{"formula": "SnTeS4", "sg": "Pmn21", "case": "In incorporated on the Te sublattice, 1 of 4 replaced", "xc": "r²SCAN+D3(BJ)", "lattice constant a [Å]": 3.702, "lattice constant b [Å]": 6.429, "lattice constant c [Å]": 11.86, "mean distance from the doped site to its 6 nearest neighbours [Å]": 2.624, "change in volume per atom [%]": -1.619}
{"formula": "Ru3Sn2S2", "sg": "R-3m", "case": "neutral Sn-on-Ru antisite defect, calculated in a cell of 28 atoms", "xc": "r2SCAN", "density of states within about 0.4 eV of the Fermi level [states/eV per atom]": 0.577}
{"formula": "Sr2Au4InGa3", "sg": "P-4m2", "case": "neutral Au vacancy (site 3 of 3), 30-atom cell, from the pure elements", "xc": "MS1", "remark": "doubtful: it includes the strain energy of another functional's geometry", "formation energy [eV]": 1.68}
{"formula": "Ge2Se3", "sg": "R-3m", "case": "Sb incorporated on the Se sublattice (6-fold site), 1 of 21 replaced", "xc": "HSE06", "density of states within about 0.4 eV of the Fermi level [states/eV per atom]": 0.324}
{"formula": "Rb2PdF3Br", "sg": "Amm2", "xc": "PBEsol", "remark": "without LO-TO splitting", "highest zone-center phonon [cm⁻¹]": 509}
{"formula": "Au2Ag5Al", "sg": "Pbam", "case": "neutral Ag-on-Al antisite defect, calculated in a cell of 32 atoms", "xc": "PBEsol", "density of states within about 0.4 eV of the Fermi level [states/eV per atom]": 0.267}
{"formula": "VInO3", "sg": "R3c", "xc": "TPSS", "magnetic moment [μB per atom]": 0.40}
{"formula": "Mg3Y3Au2Ga", "sg": "P-62m", "case": "neutral Y monovacancy, calculated in a cell of 27 atoms", "xc": "r2SCAN", "mean outward shift of the defect site's first shell of neighbours [Å]": -0.054, "largest shift of a host atom [Å]": 0.445}
{"formula": "Ag2Cu3", "sg": "P42/m", "case": "Mn incorporated on the Cu sublattice (next to 6 Ag and 6 Cu), 1 of 18 replaced", "xc": "SevenNet-0 (machine-learned potential)", "substitution energy [eV]": 0.29}
{"formula": "NbRuNiAl (110)", "sg": "F-43m", "case": "10.7 Å thick", "xc": "PET-OMat-S (machine-learned potential)", "surface energy [J/m²]": 1.83}
{"formula": "AgNiO2", "sg": "C2/m", "case": "(100) surface, 15.6 Å film", "xc": "r²SCAN+rVV10", "largest spin moment on one atom [μB]": 0.828}
{"formula": "BaNi2SnSb", "sg": "P4/nmm", "xc": "r2SCAN", "remark": "doubtful", "density of states within about 0.2 eV of the Fermi level [states/eV per atom]": 0.580}